First-principles data

HSE06 run on diamond-cubic Ge (space group Fd-3m), interstitial Cr, at the measured lattice, charge +1, spin 5/2, about Td symmetry, nucleus: Ge with 4 Ge at 2.45 to 2.51 Å and 1 Cr at 2.86 Å, 2.86 Å from the atom with the most spin, mean of 6 alike (remark: the isotropic part lacks core polarization) finished: ⁷³Ge Fermi contact hyperfine interaction = -1.35 MHz, ⁷³Ge axial hyperfine parameter b (defined by A∥ = a + 2b) = -0.59 MHz